Simulation summary

## Li4UO5 (I4/m), O vacancy
the study of a defect (r2SCAN, against HSE06's band edges) results
energy to form one oxygen vacancy in the most reducing (O-poor) limit, with the Fermi level at the centre of the band gap: 0.55 eV

## monoclinic Ba$_{2}$ThZrO$_{6}$ (#14), $\mathrm{V_{O}}$
the study of a defect (r2SCAN, against HSE06's band edges) results
energy to form one oxygen vacancy in the most reducing (O-poor) limit, with the Fermi level at the centre of the band gap: -0.96 eV

## orthorhombic calcium scandium oxide (CaSc$_{2}$O$_{4}$) (#62), $\mathrm{V_{O}}$
the study of a defect (r2SCAN, against HSE06's band edges) results
energy to form one oxygen vacancy in the most reducing (O-poor) limit, with the Fermi level at the centre of the band gap: -1.41 eV

## CaLaAlO4 (I4mm), O vacancy
the study of a defect (r2SCAN, against HSE06's band edges) results
energy to form one oxygen vacancy in the most reducing (O-poor) limit, with the Fermi level at the centre of the band gap: -1.34 eV